crystal	space group	system	theory	remark	result
the gas-phase dissociation InMe2Br → InMe2 + Br	-	-	B2GP-PLYP-D3(BJ)//ωB97X-D3(BJ)	not checked against measurements	ΔE_diss(0 K) 3.81 eV
amorphous HfF4 model	-	reaction HfCl2* + F* + SiCl4(g) → HfCl3* + SiFCl3(g) at a top Hf atom (originally bonded to 6 F), A = 1.39 nm² per surface cell	r2SCAN+rVV10	not checked against measurements; a state may be metastable; one site of one small amorphous model	ΔE_uptake of the ligand -0.11 eV
fluorinated m-HfO2(-111) (18.3 F/nm²)	-	one impact of a neutral 25 eV Ar atom, incident along the normal, aimed at a point 0.1 Å from the middle of the widest gap between the top atoms, on a line that passes 1.73 Å from F 1.0 Å above the top and 1.85 Å from F 0.3 Å above the top, slab at 0 K	RPBE on r2SCAN geometries	not checked against measurements; one trajectory, not a mean; too near zero to tell its sign	permanent energy change of the relaxed substrate and any sputtered or scattered species at rest, referenced to the unbombarded substrate and free projectile -0.12 eV
bare (110) face of molybdenum	-	reaction [C4H10N]* + MoO2Cl2 → Cl* + [C4H10N]MoO2Cl* at a full inhibitor layer of butylamine (bound by BuNH2 → C4H10N* + ½ H2; 5.9 per nm²), slab cell with a surface area of 1.54 nm²	optB88-vdW//r2SCAN+rVV10	not checked against measurements; other bonds change too	adsorbed-product state energy with respect to the isolated reactants -2.07 eV; overall energy change of reaction from isolated reactants to isolated products 0.50 eV
amorphous SiBCN with 8 at.% H (Si28B24N54C8H10 model)	-	reaction Si-C + NH3 → Si-NH2 + H-C of one molecule with one Si-C bond, at one 1.93 Å Si–C linkage selected for a low-energy saddle point, target Si bonded to 3 N and 1 C, leaving C to 2 B and 2 Si, with Si–C–X angles of 95°, 112° and 129°	PBE0-D3(BJ) on r2SCAN+rVV10 geometries	not checked against measurements; the glass is a bond-switching model; this glass's gap and easiest reactions may be those of defects	insertion energy of the intact molecule from the gas phase to a site beside the bond in the empty glass -0.88 eV
InGaZnO4 (amorphous, low density, 5.24 g/cm³)	-	O atom (bonded to 2 In and 1 Ga; to 3 In and 1 Ga without the defect; 3.06 Å from the defect) at an O vacancy (charge 0; the missing O was bonded to 2 In and 1 Ga; nearest metals In at 1.7 Å, In at 1.8 Å, Ga at 2.2 Å, Ga at 2.9 Å and In at 3.4 Å)	r2SCAN	such values missed their lab check; a learned potential made the glass	C_Q(¹⁷O) 4.95 MHz; quadrupolar asymmetry 0.52
gas-phase dissociative ionization e⁻ + SiH3(Me-amd) → SiH2(Me-amd) + H⁺ + 2 e⁻	-	Me-amd: N,N'-dimethylacetamidinato	CCSD(T)//ωB97X-D3(BJ)	not checked against measurements	thermochemical threshold Eth(0 K) 17.49 eV
O-substituted InAs (F-43m, As-site dopant fraction 6.25%, dopant concentration 1.1×10²¹ cm⁻³)	-	non-SOC calculation, ordered array of charge-neutral dopants, undoped r2SCAN+rVV10 cell parameters	TASK on r2SCAN geometries	not checked against measurements; its carriers are neither clearly free nor bound; the conduction band edge is ill-defined	E(lowest split CBM level, doped) − E_CBM(undoped) -0.904 eV; spectral weight of the lowest level of the split conduction band edge 70 %; shift of the second-lowest split CBM level upon doping 1.519 eV; spectral weight of the second-lowest sublevel of the split CBM 26 %
adsorbed Ru atom on hcp-Ru(0001)	-	supercell enlarged to 150 sites, unreconstructed	RPBE	the same calculation in r2SCAN missed its lab check	Em 0.63 eV
slab model of the monoclinic ZrO2 (111) surface (P21/c, free-standing, 5 cation layers)	-	biaxially strained by +3%, no adsorbates	r2SCAN+rVV10	not checked against measurements	in-plane stress along the 7.55 Å cell edge in the bulk crystal at the same strain (tensile positive) 9.82 GPa; yy component of the bulk stress tensor at equal strain (x along the 7.55 Å cell vector, z along the film normal, positive for tension) 6.67 GPa; magnitude of σxy in the identically strained bulk (x along the 7.55 Å cell edge, y in-plane) 0.98 GPa; surface stress component parallel to the 7.55 Å lattice vector (positive = tensile) 3.03 N/m; surface stress ⊥ 7.55 Å cell edge (+ tensile, − compressive) 1.70 N/m; shear surface stress along the 7.55 Å cell edge (absolute value) 0.46 N/m
gas-phase dissociative electron attachment e⁻ + Si(NHSiMe3) → Si + NHSiMe3⁻	-	-	ωB97M-V//ωB97X-D3(BJ)	not checked against measurements	thermochemical threshold Eth(0 K) 2.84 eV
amorphous oxide with a metal composition of In:Ga:Zn = 3:1:1	-	Zn atom (bonded to 5 O at 1.91 to 2.37 Å), defect-free, melt-quenched sample 3	r2SCAN with semicore states	such values missed their lab check; a learned potential made the glass	C_Q (e²qQ/h) of ⁶⁷Zn 45.1 MHz
amorphous Ga-Zn mixed oxide with a molar Ga-to-Zn ratio of 1:2	-	O atom (neighbours Ga at 1.85 Å (which has 3 O), Ga at 1.85 Å (4 O), Zn at 2.02 Å (4 O); 5.17 Å from the defect) at an O vacancy holding one H (charge 0; as H on metal; the missing O was bonded to 2 Ga and 2 Zn; nearest metals Ga at 1.8 Å, Zn at 2.6 Å, Zn at 2.8 Å, Zn at 3.3 Å and Ga at 3.4 Å)	LAK on r2SCAN geometries	not checked against measurements; a learned potential made the glass; this form is never the stable one in HSE06	A_iso(¹⁷O) -35.2 MHz; ¹⁷O hyperfine principal value (smallest in magnitude) -23.5 MHz; ¹⁷O hyperfine tensor eigenvalue of second-largest magnitude -24.0 MHz; largest-magnitude principal value of the ¹⁷O hyperfine tensor -58.1 MHz
gas-phase reaction Cu(tfac)2 → Cu(tfac) + tfac	-	tfac: trifluoroacetylacetonato	a collision-limit estimate on ωB97M(2)//PBE0-D3(BJ)	not checked against measurements	common logarithm of an upper bound on the high-pressure-limit rate constant in s⁻¹ at 200 °C -9.9; common logarithm of an upper bound on the high-pressure-limit rate constant in s⁻¹ at 300 °C -4.5; common logarithm of an upper bound on the high-pressure-limit rate constant in s⁻¹ at 400 °C -0.7
gadolinium- and scandium-doped Pca2_1 ZrO2 with the two dopants on 6.25% and 6.25% of the cation sites respectively and 3.12% of the O sites vacant for charge compensation	-	zero pressure, one Zr28Gd2Sc2O62 SQS	PBEsol	not checked against measurements; a more distorted form of the stress-free polar phase is lower	B_VRH 201 GPa; Hill-averaged shear modulus 86 GPa
surface reaction SiH2I(a) → SiHI(a) + H(a) on the Si termination of hexagonal MoSi2(10-11)	-	-	rev-vdW-DF2	this method missed its lab check; the surface itself rearranges; no saddle, as the path falls straight to the products	energy barrier of the proposed pathway from the adsorbed reactant 0.04 eV
the reaction SiCl3N(C(CH3)(NCH3))(CH3)* → Me-amd* + SiCl3* on Si-terminated NiSi2(111)	-	Me-amd: N,N'-dimethylacetamidinate	rev-vdW-DF2	not checked against measurements; a lower, chelated state may have been missed	reaction energy with each species adsorbed separately -1.15 eV
Cu (fcc) sigma-9 (221)[1-10] symmetric tilt boundary containing Se	-	one impurity atom per 0.77 nm²	RPBE	only its sign in r2SCAN was checked against measurements	Rice-Wang embrittlement energy per solute atom, signed negative for embrittlers and positive for cohesion enhancers, solute not redistributed after cleavage -1.54 eV
5-layer stack of WS2 in AbA BcB CaC AbA CaC stacking	-	site letters run upward through the stack, cations lowercase and anions uppercase	r2SCAN+rVV10	not checked against measurements	calculated band gap 1.22 eV
Ni_6 cluster on the clean W-terminated WC(0001) surface	-	unreacted with the surface	RPBE	the same calculation in r2SCAN+rVV10 missed its lab check; a larger cell may hold a lower, longer shape	energy of the heaped or upright form less the flat-lying form 1.34 eV
amorphous In-Ga-Zn oxide (In:Ga:Zn = 2:1:1)	-	O atom (bonded to 3 In and 1 Ga; 2.41 Å from the defect) at interstitial H (charge -1; as a hydroxyl; nearest metals Zn at 2.5 Å, Zn at 2.6 Å, Ga at 2.7 Å, In at 2.8 Å and Ga at 3.0 Å)	LAK on r2SCAN geometries	such values missed their lab check; a learned potential made the glass; the structure isn't a minimum in HSE06; metals trap two of the electrons, and in HSE06 such forms are almost never as stable as charge +1; includes a lasting rearrangement of the glass	C_Q(¹⁷O) -4.30 MHz
amorphous Al2O3 with 7.2 OH per 100 Å² of surface	-	full inhibitor layer of pyrrole (bound by pyrrole + OH* → C4H4N* + H2O), 1.11 nm² surface unit cell, packing density 2.7 molecules/nm²	r2SCAN+rVV10	one patch of a glass that a learned potential made; sensitive to the site; the slab has a lower form; this layer may not form	diameter of the largest gap after removing the most weakly bound molecule 5.8 Å; van der Waals surface coverage 0.63; maximum pinhole diameter 4.7 Å; average height of each molecule's highest atom above the surface 2.5 Å
titanium mononitride	Fm-3m	Zr replacing Ti at the peak of the γ-surface path for a 1/2[1-10] displacement on (110)	r2SCAN	not checked against measurements	segregation energy at the site closest to the fault plane (negative = bound) 0.035 eV; ΔE_seg (most favorable site near the fault, negative = segregation favored) -0.002 eV
an isolated pair of neutral Ge and Hg atoms	-	lowest electronic state found, spin-unrestricted	scalar-relativistic r2SCAN	-	excess of α over β electrons at an interatomic distance of 0.9 Å 0.00; excess of α over β electrons at an interatomic distance of 1 Å 2; excess of α over β electrons at an interatomic distance of 1.1 Å 2; excess of α over β electrons at an interatomic distance of 1.2 Å 2; excess of α over β electrons at an interatomic distance of 1.3 Å 2; excess of α over β electrons at an interatomic distance of 1.4 Å 2
zincite (zinc(II) oxide)	-	nitrogen-vacancy pair (N_{O}–Vac_{Zn}), charge +1, spin 1, about C1 symmetry, nucleus: N with 1 O at 1.24 Å and 3 Zn at 2.14 to 2.19 Å, part of the defect and with the most spin	r2SCAN on HSE06 geometries	-	CQ(¹⁴N) 1.99 MHz; Voronoi spin population of the atom 0.841 electrons
β-Si3N4(0001) with 6.0 NH2 and 6.0 NH per nm²	-	etch step (*N)2(*NH)SiF + HF(g) → (*N)2SiF2···*NH2 (HF adding across the Si-N back bond (to *NH); biaxially strained by +4%), 1.62 nm² cell	HSE06-D3(BJ)//r2SCAN+rVV10	-	calculated pre-reaction bandgap of the thin slab with surface states 4.41 eV; pre-reaction highest occupied energy level of the slab with respect to vacuum -5.15 eV; LUMO level of the slab before the etch step (E_vac = 0) -0.74 eV; calculated energy gap Eg of the thin slab with its surface states at the transition state 4.65 eV; calculated thin-slab band gap including surface states with the products adsorbed 4.53 eV
elementary step AlH3(N(CH3)3)* → AlH2(N(CH3)3)* + H* over the Al-terminated Al3Ta(110) slab	-	-	harmonic transition-state theory on RPBE//rev-vdW-DF2	the saddle is mainly another motion than the bond's breaking	log10 of the forward rate coefficient in s⁻¹ at 200 °C 10.2; log10 of the forward rate coefficient in s⁻¹ at 300 °C 10.8; log10 of the forward rate coefficient in s⁻¹ at 400 °C 11.3; log10 γ at 300 °C, γ = reaction probability per gas-surface collision -0.8
layer of atomic F on the W(110) surface	-	F coverage of 5.3 atoms/nm²	rev-vdW-DF2	this method missed its lab check on pure metals	mean adsorption energy per F atom (F taken from gaseous HF minus ½ H2, negative if exothermic) -1.29 eV
the gas-phase dissociative electron attachment e⁻ + Ru(acac)2(CO)2 → Ru(acac)2(CO)⁻ + CO	-	acac: acetylacetonato	ωB97M-V//ωB97X-D3(BJ)	not checked against measurements	thermochemical threshold Eth(0 K) 0.53 eV
Rh(111): cyclo[CH2CHCHCHCH2CHCHCH]* → cyclo[CCHCH2CHCHCHCH2CH]* + H*	-	-	optB88-vdW//rev-vdW-DF2	not checked against measurements	reaction energy with each species adsorbed separately 0.13 eV
zinc-blende Si0.5Ge0.5	-	platinum-for-silicon substitution, ordered alloy, total magnetic moment 1 μB for q = -1 and 0 μB for q = -2	r2SCAN	the same atoms are lower as another defect; the spin is unsure; one charge would lose its carrier to a band; the carrier changes its orbital on the way; from an extrapolated curve; such barriers missed their lab check, and real ones can be far lower	classical barrier for electron capture at charge state -1 (configuration-coordinate diagram) 0.13 eV; classical hole capture barrier at charge -2 from the configuration coordinate diagram 1.55 eV
L21 Cu2TiIn	-	-	RPBE + Boltzmann transport with electron-phonon scattering	the same calculation in r2SCAN missed its lab check on Hall coefficients for a constant mean free path	ordinary Hall coefficient for ωcτ ≪ 1 at 295 K (RH < 0 for electrons) -2.59 ×10⁻¹⁰ m³/C; Hall mobility limited by electron-phonon scattering at T = 295 K 12 cm2/V·s